DFT results

isolated slab with 8 metal-atom layers built from bulk ferroelectric Pca21 HfO2 in the (011) orientation, polar axis c, with 1 × (OH⁻ added on the positive face and H⁺ added on the negative face) per 37 Å² cell | r2SCAN on r2SCAN+rVV10 geometries (remark: not checked against measurements; sensitive to the arrangement of H) | vacuum level offset ΔE_vac (positive polar face minus negative polar face) 1.33 eV
isolated slab with 6 metal-atom layers built from bulk ferroelectric Pca21 Hf0.5Zr0.5O2 in the (001) orientation, polar axis c, Hf and Zr in alternate planes, at +1.5% biaxial strain, with 1 × (OH⁻ added on the positive face and H⁺ added on the negative face) per 27 Å² cell | LDA on r2SCAN+rVV10 geometries (remark: not checked against measurements; sensitive to the arrangement of H) | vacuum level offset ΔE_vac (positive polar face minus negative polar face) 0.37 eV
isolated slab with 3 metal-atom layers built from bulk ferroelectric Pca21 ZrO2 in the (111) orientation, polar axis c, with 4 × (O replaced by 2 F) on each face per 46 Å² cell | LDA on r2SCAN+rVV10 geometries (remark: not checked against measurements; it may have no barrier to the lower form; only metastable) | vacuum level offset ΔE_vac (positive polar face minus negative polar face) -0.47 eV